- ferroelectric lithium tantalate in R3c, (0001) biaxial strain, ε = -4.5%: DFT (PBEsol) energy difference ΔE with respect to the unstrained lattice 35.23 meV/atom, direction-averaged in-plane stress σ$_{ip}$ (positive for tension) -12.23 GPa